Computed values

Task: estimate the EAM (force field) result for Ti12FeCo3 (C2/m, no. 12).
Answer: ΘD (elastic) 324.0 K

Q: What does r2SCAN give for MgCd3S4 (P-43m)?
A: The ΘD (elastic) is 240.3 K.

Q: What does r2SCAN give for SiGe4C3 (I-42m, no. 121)?
A: The ΘD (elastic) is 643.8 K.

Q: What does MACE-MPA-0 (machine-learned potential) give for Ag5Au3 (Pmm2)?
A: The ΘD (elastic) is 180.2 K.

Task: estimate the PET-OMat-S (machine-learned potential) result for Zr5TaRu8Al2 (P2/m).
Answer: ΘD (elastic) 400.4 K

Q: What does MACE-MPA-0 (machine-learned potential) give for Sr6Si2SO (C2/m, no. 12)?
A: The ΘD (elastic) is 226.1 K.

Task: estimate the SevenNet-0 (machine-learned potential) result for Rh3Ru5 (P2/m, no. 10).
Answer: ΘD (elastic) 249.8 K

Q: What does PBEsol give for Pd8GaTe2 (P-1, no. 2) (remark: doubtful: it relaxed to a cell whose proportions differ from the given one's by over 8%)?
A: The ΘD (elastic) is 219.4 K.

Task: estimate the MACE-MPA-0 (machine-learned potential) result for CsRbInBiI6 (R3, no. 146).
Answer: ΘD (elastic) 92.15 K

Q: What does PBEsol give for SrAu2Cu (R-3m, no. 166)?
A: The ΘD (elastic) is 197.6 K.

Task: estimate the PBEsol result for GaNbO4 (Pnc2).
Answer: ΘD (elastic) 520.0 K

Q: What does MACE-MPA-0 (machine-learned potential) give for Cd4LaGd3Pd8 (Pm-3m)?
A: The ΘD (elastic) is 165.3 K.

Q: What does PBEsol give for LiAg3Cl4 (I-42m, no. 121)?
A: The ΘD (elastic) is 105.8 K.

Task: estimate the PET-MAD-S 1.6 (machine-learned potential) result for ordered K0.5Rb0.5PtF6 (R-3m, no. 166).
Answer: ΘD (elastic) 182.9 K

Task: estimate the r2SCAN result for Zr3AlN (Cmcm, no. 63).
Answer: ΘD (elastic) 513.4 K

Q: What does PBEsol give for Ba2Ir3O8 (C2/m, no. 12)?
A: The ΘD (elastic) is 272.5 K.

Q: What does PET-MAD-S 1.6 (machine-learned potential) give for B5P2AsBi2 (P1, no. 1)?
A: The ΘD (elastic) is 516.9 K.

Q: What does PBEsol give for PtAg2Cu3 (Pmmm, no. 47)?
A: The ΘD (elastic) is 267.6 K.

Q: What does PBEsol give for TiPtO4 (I41md, no. 109)?
A: The ΘD (elastic) is 484.2 K.

Q: What does r2SCAN give for MgGaAlSeS2Te (P1)?
A: The ΘD (elastic) is 273.4 K.

Task: estimate the PET-MAD-S 1.6 (machine-learned potential) result for SnPb2CdS4 (P4/mmm).
Answer: ΘD (elastic) 238.9 K

Q: What does r2SCAN give for ordered LiIn2BiSe1.5S0.5 (C2, no. 5)?
A: The ΘD (elastic) is 181.5 K.

Task: estimate the MACE-MPA-0 (machine-learned potential) result for Mn3Co5 (Pmm2, no. 25).
Answer: ΘD (elastic) 473.5 K

Q: What does PBEsol give for ordered Mg0.25Cd0.5Zn0.25S (R3m, no. 160)?
A: The ΘD (elastic) is 262.1 K.